r²SCAN with spin–orbit coupling gives p-type carriers in orthorhombic SiSe₂ a S at carrier concentration 1e+18 cm⁻³ and T = 900 K of 740 μV/K, a S at carrier concentration 1e+19 cm⁻³ and T = 900 K of 542 μV/K, a S at carrier concentration 1e+20 cm⁻³ and T = 900 K of 344 μV/K and a S at carrier concentration 1e+21 cm⁻³ and T = 900 K of 151 μV/K.

HSE06 with spin–orbit coupling predicts that electrons in SnP2S6 (space group R3) has a S at carrier concentration 1e+18 cm⁻³ and T = 900 K of -671 μV/K, a S at carrier concentration 1e+19 cm⁻³ and T = 900 K of -474 μV/K, a S at carrier concentration 1e+20 cm⁻³ and T = 900 K of -288 μV/K and a S at carrier concentration 1e+21 cm⁻³ and T = 900 K of -128 μV/K.

HSE06 with spin–orbit coupling predicts that n-type conduction in ordered In₀.₅Al₀.₅Se (space group No. 15) has a S at carrier concentration 1e+18 cm⁻³ and T = 900 K of -235 μV/K, a S at carrier concentration 1e+19 cm⁻³ and T = 900 K of -286 μV/K and a S at carrier concentration 1e+20 cm⁻³ and T = 900 K of -131 μV/K.

HSE predicts that p-type carriers in DyAsS (space group No. 62) has a S at carrier concentration 1e+18 cm⁻³ and T = 900 K of -63 μV/K, a S at carrier concentration 1e+19 cm⁻³ and T = 900 K of -36 μV/K and a S at carrier concentration 1e+20 cm⁻³ and T = 900 K of 69 μV/K.

HSE06 with spin–orbit coupling gives n-type conduction in In₂Se₃ (space group No. 9) a S at carrier concentration 1e+18 cm⁻³ and T = 900 K of -405 μV/K, a S at carrier concentration 1e+19 cm⁻³ and T = 900 K of -217 μV/K and a S at carrier concentration 1e+20 cm⁻³ and T = 900 K of -79 μV/K.

r²SCAN with spin–orbit coupling predicts that electrons in CaBi2O4 (space group C2/m) has a S at carrier concentration 1e+18 cm⁻³ and T = 900 K of -574 μV/K, a S at carrier concentration 1e+19 cm⁻³ and T = 900 K of -377 μV/K and a S at carrier concentration 1e+20 cm⁻³ and T = 900 K of -189 μV/K.

r²SCAN with spin–orbit coupling predicts that n-type conduction in CuGaTeSe (space group No. 9) (remark: The undoped crystal's own electrons and holes change the coefficient by 10 μV/K or more up to 10¹⁸ per cm³ at 900 K, and the second set's often at heavier doping and lower temperature too. Those values hang on the gap, and on giving electrons and holes the same relaxation time. r2SCAN usually makes a gap too narrow. HSE06 gives these bands a gap of 1.26 eV) has a S at carrier concentration 1e+18 cm⁻³ and T = 900 K of -338 μV/K, a S at carrier concentration 1e+19 cm⁻³ and T = 900 K of -222 μV/K and a S at carrier concentration 1e+20 cm⁻³ and T = 900 K of -156 μV/K.

r²SCAN with spin–orbit coupling gives n-type conduction in SrAgP (space group No. 194) (remark: The undoped crystal's own electrons and holes change the coefficient by 10 μV/K or more up to 10¹⁸ per cm³ at 600 K and up to 10¹⁹ at 900 K, and the second set's often at heavier doping and lower temperature too. Those values, of which some even have their sign reversed, hang on the gap, and on giving electrons and holes the same relaxation time. r2SCAN usually makes a gap too narrow. HSE06 gives these bands a gap of 0.89 eV) a S at carrier concentration 1e+18 cm⁻³ and T = 900 K of 118 μV/K, a S at carrier concentration 1e+19 cm⁻³ and T = 900 K of -341 μV/K, a S at carrier concentration 1e+20 cm⁻³ and T = 900 K of -391 μV/K and a S at carrier concentration 1e+21 cm⁻³ and T = 900 K of -205 μV/K.